an isolated pair of neutral Co and Rh atoms, lowest electronic state found, head-on collision, by centre-of-mass energy
functional: scalar-relativistic r2SCAN
remark: not checked against measurements
minimum approach distance at an energy of 1000 eV: 0.603 Å
minimum approach distance at an energy of 3000 eV: 0.428 Å

pair of neutral Co and Os atoms in vacuum, lowest-energy state found, zero impact parameter, as a function of c.m. collision energy
functional: scalar-relativistic PBE0
remark: not checked against measurements
minimum approach distance at an energy of 300 eV: 0.852 Å
minimum approach distance at an energy of 1000 eV: 0.646 Å
minimum approach distance at an energy of 3000 eV: 0.471 Å

pair of neutral Ca and Kr atoms in vacuum, lowest-energy state found, zero impact parameter, as a function of c.m. collision energy
functional: scalar-relativistic Hartree-Fock
remark: not checked against measurements
minimum approach distance at an energy of 1 eV: 2.686 Å
minimum approach distance at an energy of 3 eV: 2.230 Å
minimum approach distance at an energy of 10 eV: 1.833 Å
minimum approach distance at an energy of 30 eV: 1.481 Å
minimum approach distance at an energy of 100 eV: 1.103 Å
minimum approach distance at an energy of 300 eV: 0.814 Å

pair of neutral Zr and Bi atoms in vacuum, lowest-energy state found, zero impact parameter, as a function of c.m. collision energy
functional: scalar-relativistic r2SCAN
remark: not checked against measurements
minimum approach distance at an energy of 300 eV: 1.000 Å
minimum approach distance at an energy of 1000 eV: 0.745 Å
minimum approach distance at an energy of 3000 eV: 0.541 Å